First-principles data

HISS run on Fe4PdPtB4 (space group #83), ferromagnetic order finished: computed band gap = 0.0 eV
HSE06 hybrid DFT run on Al2W2O7 (space group #12), at 10 GPa (remark: doubtful) finished: computed band gap = 0.6 eV
DD-r²SCANH run on C2H6Hg (space group P21/c), +1.12% shear strain between [001] and [010] finished: computed band gap = 6.8 eV
HSE06 hybrid DFT run on GaAl3N2As2 (space group Cm) (remark: doubtful) finished: computed band gap = 0.3 eV